{"formula": "MoO₄Sn", "sg": "Cmmm, No. 65", "xc": "DFT-r2SCAN", "theoretical Eg^SOC [eV]": 0.00}
{"formula": "Ce₃In", "sg": "Pm-3m, No. 221", "xc": "DFT-r2SCAN", "interband part of Im ε(ω) at a photon energy of 3 eV": 12, "interband part of Im ε(ω) at a photon energy of 5 eV": 7.0}
{"formula": "CaZn₃", "sg": "Cmcm, No. 63", "xc": "DFT-r2SCAN", "atomic volume [Å³/atom]": 18.7}
{"formula": "Na₃S₈TeY₃", "sg": "R-3m, No. 166", "xc": "DFT-r2SCAN", "in-plane (ab) electron effective mass [m₀]": 0.40, "electron mass parallel to the c-axis [m₀]": 0.93}
{"formula": "Pd₉ScZn₂", "sg": "P4/mmm, No. 123", "xc": "DFT-r2SCAN", "spectral position of the reflectivity minimum [nm]": 700, "reflectance at the dip [%]": 52}
{"formula": "Au₅CuZn₄", "sg": "P4/mmm, No. 123", "xc": "DFT-r2SCAN", "unscreened free-electron (Drude) plasma energy [eV]": 8.92, "smallest eigenvalue of the unscreened plasma frequency tensor [eV]": 8.64, "Q_LSP (−ε′/ε″) at 633 nm": 2.1, "solar-weighted absorptance of an optically thick sample [%]": 17, "light transmittance τv of a 10 nm layer [%]": 37, "hyperbolic bandwidth [eV]": 0.00}
{"formula": "Hf3InP", "sg": "Cmcm", "xc": "DFT-r2SCAN", "bare plasma frequency ωpl [eV]": 3.42, "RMS Fermi velocity [×10⁵ m/s]": 3.85, "figure of merit ρ0λ [×10⁻¹⁶ Ω m²]": 17.1, "min. plasma freq. [eV]": 2.66, "maximum plasma energy ħω_p [eV]": 4.57, "electrical resistivity times electron mean free path (ρ·λ) for transport along the best axis [×10⁻¹⁶ Ω m²]": 10.2}
{"formula": "AuCuNa₂Te₂", "sg": "P-6m2, No. 187", "xc": "r2SCAN+rVV10", "CIELAB lightness L*": 59, "a*": 2, "CIELAB yellow-blue coordinate b*": -7, "CIE 1976 a,b chroma": 7}
{"formula": "K₂NaNpO₅", "sg": "Immm, No. 71", "xc": "r2SCAN shifted to the HSE06 gap + spin-orbit coupling", "photon energy at which the direct absorption coefficient reaches 1 μm⁻¹ [eV]": 2.91, "theoretical optical absorption onset relative to Eg [eV]": 0.20, "photon energy at which the direct absorption coefficient reaches 10 μm⁻¹ [eV]": 4.21, "direct absorption coefficient at 589 nm [per μm]": 0.00, "ideal solar cell efficiency for a 0.5 μm thick absorber with direct absorption only [%]": 5.2}
{"formula": "AgCdCl₄Cs", "sg": "P2₁/m, No. 11", "xc": "r2SCAN+rVV10", "hole eff. mass (b direction) [m₀]": 0.87}
{"formula": "Bi₅GePt₃", "sg": "P31m, No. 157", "xc": "r2SCAN+rVV10", "Pt 5d projected DOS at the Fermi level (states/eV per Pt atom)": 0.21, "Ge 4s projected DOS at the Fermi level (states/eV per Ge atom)": 0.024, "Ge 4p projected DOS at the Fermi level (states/eV per Ge atom)": 0.45, "Bi 6s projected DOS at the Fermi level (states/eV per Bi atom)": 0.036, "Bi 6p projected DOS at the Fermi level (states/eV per Bi atom)": 0.42}
{"formula": "Sr4ScMoO8", "sg": "P2/m", "xc": "r2SCAN+U shifted to the HSE06 gap", "refractive index along the b axis at 589 nm": 2.14, "a-axis refractive index at 589 nm": 2.14, "refractive index along c* at a wavelength of 589 nm": 2.18}
{"formula": "ZnAlON", "sg": "Pca21", "xc": "DFT-r2SCAN", "electron density-of-states effective mass [m₀]": 0.28, "effective density of states in the conduction band at 300 K [per cm³]": 3.8e+18, "splitting between the lowest and second-lowest conduction bands [eV]": 1.97, "mh* [m₀]": 2.1, "mdh* [m₀]": 4.9, "effective DOS Nv (T = 300 K) [per cm³]": 2.7e+20}
{"formula": "I₃InK₂", "sg": "Immm, No. 71", "xc": "r2SCAN+rVV10", "conduction-band effective mass [m₀]": 0.44}
{"formula": "Ag₃GaIn₂", "sg": "Cmcm, No. 63", "xc": "DFT-r2SCAN", "real dielectric function ε1(633 nm)": -25, "ε2 at 633 nm": 19}
{"formula": "NaO₆OsPb₂", "sg": "P2₁/c, No. 14", "xc": "DFT-r2SCAN", "zz component of the Na electric-field-gradient tensor in its principal axis system [×10²¹ V/m²]": 0.48, "EFG asymmetry parameter η at the Na site": 0.96, "magnitude of e²qQ/h at the Na site [MHz]": 1.20, "highest-frequency Na NQR line [MHz]": 0.684, "zz component of the Pb electric-field-gradient tensor in its principal axis system [×10²¹ V/m²]": -10.5, "EFG asymmetry parameter η at the Pb site": 0.61}